Computed values

1. Mg2V3O8 (space group C2/m), +1.5% biaxial strain in the (001) plane: MACE-MPA-0 (machine-learned potential) cell volume per atom 11.2 Å3/atom